First-principles data

the gas-phase dissociative ionization e⁻ + SiCl2Br2 → SiCl2Br⁺ + Br + 2 e⁻ | r2SCAN-D4//ωB97X-D3(BJ) (remark: not checked against measurements) | thermochemical threshold at 0 K: 11.64 eV
gas-phase ion-pair formation e⁻ + AlMe(OSiMe3) → AlMe⁺ + OSiMe3⁻ + e⁻ | ωB97M-V//ωB97X-D3(BJ) (remark: not checked against measurements) | thermochemical threshold at 0 K: 8.90 eV
electron-impact ion-pair formation from gas-phase VI₄ giving VI₃⁺ and I⁻ | r2SCAN-D4//ωB97X-D3(BJ) (remark: not checked against measurements) | thermochemical threshold at 0 K: 7.17 eV
gas-phase ion-pair formation e⁻ + BMe(OH) → B(OH)⁺ + CH3⁻ + e⁻ | r2SCAN-D4//ωB97X-D3(BJ) (remark: not checked against measurements) | thermochemical threshold at 0 K: 12.04 eV
the gas-phase dissociative electron attachment e⁻ + MoO2Cl2(NMe3) → MoOCl2(NMe3)⁻ + O | PBE0-D3(BJ)//ωB97X-D3(BJ) (remark: not checked against measurements) | thermochemical threshold at 0 K: 4.45 eV
the gas-phase ion-pair formation e⁻ + GaH2Ph → GaHPh⁺ + H⁻ + e⁻ | CCSD(T)//ωB97X-D3(BJ) (remark: not checked against measurements) | thermochemical threshold at 0 K: 9.06 eV
the gas-phase dissociative ionization e⁻ + GeF(NH2)2 → GeF(NH2) + NH2⁺ + 2 e⁻ | r2SCAN-D4//ωB97X-D3(BJ) (remark: not checked against measurements) | thermochemical threshold at 0 K: 12.48 eV
the gas-phase dissociative electron attachment e⁻ + AlH2(iBu) → AlH2⁻ + iBu | B2GP-PLYP-D3(BJ)//ωB97X-D3(BJ) (remark: not checked against measurements) | thermochemical threshold at 0 K: 2.33 eV
dipolar dissociation (DD) channel e⁻ + CoCl₂(OH) → [OH]⁻ + [CoCl₂]⁺ + e⁻ (gas phase) | r2SCAN-D4//ωB97X-D3(BJ) (remark: not checked against measurements) | thermochemical threshold at 0 K: 10.86 eV
gas-phase dissociative ionization e⁻ + SiMeEt → SiMe⁺ + C2H5 + 2 e⁻ | ωB97M-V//ωB97X-D3(BJ) (remark: not checked against measurements) | thermochemical threshold at 0 K: 9.83 eV
gas-phase dissociative ionization e⁻ + Pd(PMe3) → Pd + PMe3⁺ + 2 e⁻ | r2SCAN-D4//ωB97X-D3(BJ) (remark: not checked against measurements) | thermochemical threshold at 0 K: 9.99 eV
CrO₂Cl⁻ formation from gaseous CrO₂Cl(NH₂) by electron-induced dipolar dissociation with loss of NH₂⁺ | CCSD(T)//ωB97X-D3(BJ) (remark: not checked against measurements; some of this molecule's thresholds have a large triples correction) | thermochemical threshold at 0 K: 11.11 eV
gas-phase ion-pair formation e⁻ + WCl5(NCMe) → WCl5⁻ + MeCN⁺ + e⁻, NCMe: acetonitrile | B2GP-PLYP-D3(BJ)//ωB97X-D3(BJ) (remark: not checked against measurements) | thermochemical threshold at 0 K: 9.70 eV
electron-impact cracking of CBr₂I gas to CBrI⁺ + Br + 2e⁻ | r2SCAN-D4//ωB97X-D3(BJ) (remark: not checked against measurements) | thermochemical threshold at 0 K: 10.78 eV
gas-phase ion-pair formation e⁻ + InMe3(CO) → InMe2(CO)⁺ + CH3⁻ + e⁻ | ωB97M-V//ωB97X-D3(BJ) (remark: not checked against measurements) | thermochemical threshold at 0 K: 8.31 eV
the gas-phase dissociative electron attachment e⁻ + AlCl3(C2H4) → AlCl3⁻ + C2H4 | ωB97M-V//ωB97X-D3(BJ) (remark: not checked against measurements) | thermochemical threshold at 0 K: -0.67 eV